LAK on r2SCAN geometries gives an O atom (bonded to 1 Ga and 3 Zn; 3.67 Å from the defect) at interstitial H (charge -1; as a hydroxyl; nearest metals Zn at 2.3 Å, Zn at 2.5 Å, Zn at 2.5 Å, Zn at 2.6 Å and Zn at 2.9 Å) in amorphous multicomponent oxide with In, Ga and Zn cations in a mole ratio of 1:1:4 (remark: such values missed their lab check; a learned potential made the glass; metals trap two of the electrons, and in HSE06 such forms are almost never as stable as charge +1; includes a lasting rearrangement of the glass) a ¹⁷O QCC (C_Q) of -1.86 MHz.